Simulation summary

MnPdS4 in Imma by r²SCAN → manganese electric field gradient (V$_{zz}$) -0.92 ×10²¹ V/m², EFG asymmetry parameter η at the Mn site 0.80, Mn quadrupolar coupling magnitude 7.34 MHz, highest nuclear quadrupole resonance frequency of manganese 2.00 MHz
Ti2Cr3Si4 in P21/c by r²SCAN → titanium electric field gradient (V$_{zz}$) 0.57 ×10²¹ V/m², EFG asymmetry parameter η at the Ti site 0.57, Ti quadrupolar coupling magnitude 3.42 MHz, highest nuclear quadrupole resonance frequency of titanium 0.708 MHz
NaAg$_{2}$AcCl$_{6}$ in R3 by r²SCAN+rVV10 → sodium electric field gradient (V$_{zz}$) 0.078 ×10²¹ V/m², EFG asymmetry parameter η at the Na site 0.00, Na quadrupolar coupling magnitude 0.196 MHz, highest nuclear quadrupole resonance frequency of sodium 0.098 MHz, actinium electric field gradient (V$_{zz}$) 6.80 ×10²¹ V/m², EFG asymmetry parameter η at the Ac site 0.00
K$_{5}$OBr$_{2}$Cl in Immm by r²SCAN+rVV10 → oxygen electric field gradient (V$_{zz}$) -2.00 ×10²¹ V/m², EFG asymmetry parameter η at the O site 0.37, O quadrupolar coupling magnitude 1.24 MHz, highest nuclear quadrupole resonance frequency of oxygen 0.362 MHz, bromine electric field gradient (V$_{zz}$) 0.60 ×10²¹ V/m², EFG asymmetry parameter η at the Br site 0.45